Calculated properties

* amorphous InGaZnO4, Ga atom (with a share of the trapped electrons; neighbours O at 1.85, 1.88 and 1.95 Å; nearest metal Zn at 2.50 Å; 1.69 Å from the defect) at an O vacancy with one H 2.2 Å away (charge -1; as H on metal; the missing O was bonded to 1 Ga and 2 Zn; the metals nearest to the vacant site are Zn at 1.6 Å, Ga at 1.7 Å, Zn at 1.7 Å, Zn at 2.7 Å and Zn at 3.3 Å): DFT-r2SCAN (remark: a learned potential made the glass; it may ionize in a larger cell; metals trap two of the electrons, and in HSE06 such forms are almost never as stable as charge +1) sphere-projected s population difference for the same atom (defective minus defect-free) 0.10